| compound | case | method | result |
|---|---|---|---|
| intermediate of the gas-phase ligand exchange Ru(MeCp)2 + AlH3 → RuH(MeCp) + AlH2(MeCp) | spin multiplicity 1, containing both the breaking and the forming bonds | ωB97X-D3(BJ) | Al-C internuclear distance for the bond formed in going from reactants to products 2.00 Å; Mayer bond index of the Al-C bond that the reaction creates 1.06 |
| gaseous AlMe3(PMe3) | name: trimethyl(trimethylphosphine)aluminium | ωB97X-D3(BJ) | distance from central Al to ligand C 1.983 Å; d(Al–P) 2.455 Å; C–Al–C angle 117 degrees; angle C-Al-P 100 degrees |
| transition state of the gas-phase ligand exchange Ru(CH3)Cp(CO)2 + AlH3 → RuH(CH3)(CO)2 + AlH2Cp | step 2 of 2 on the singlet surface | ωB97X-D3(BJ) | Al-C internuclear distance for the bond formed in going from reactants to products 2.22 Å; Mayer bond index of the Al-C bond that the reaction creates 1.96 |
| the transition state of the gas-phase ligand exchange Pt(CH3)3Cp + AlH3 → PtH(CH3)3 + AlH2Cp | singlet path, step 1 of 2 | ωB97X-D3(BJ) | Al-C internuclear distance for the bond formed in going from reactants to products 2.33 Å; Mayer bond index of the Al-C bond that the reaction creates 0.36 |
| the product complex of the gas-phase ligand exchange Nb(CH3)3Cl2 + AlH3 → NbH(CH3)2Cl2 + AlH2(CH3) | singlet | ωB97X-D3(BJ) | Al-C internuclear distance for the bond formed in going from reactants to products 1.95 Å; Mayer bond index of the Al-C bond that the reaction creates 1.11 |
| gaseous AlMe2Cl(NMe3) | - | PBE0-D3(BJ) | Al-C internuclear separation (center-ligand) 1.965 Å; Al-Cl internuclear separation (center-ligand) 2.170 Å; Al-N internuclear separation (center-ligand) 2.062 Å; IAO net atomic charge on the central aluminum atom 1.02 e; Bader charge of the central Al atom 2.37 e |
| gaseous AlMe2(acac)⁻ | doublet, anion of: (acetylacetonato)dimethylaluminium | ωB97X-D3(BJ) | distance from central Al to ligand C 1.994 Å; distance from central Al to ligand O 1.797 Å; C–Al–C angle 113 degrees; angle C-Al-O 110 degrees; O–Al–O angle 102 degrees |
| exit-channel complex of the gas-phase Rh(CH₂CHCH₂)₃ + AlCl₃ → Rh(CH₂CHCH₂)₂Cl + Al(CH₂CHCH₂)Cl₂ ligand exchange | in the singlet electronic state | ωB97X-D3(BJ) | Al-C internuclear distance for the bond formed in going from reactants to products 1.95 Å; Mayer bond index of the Al-C bond that the reaction creates 1.09 |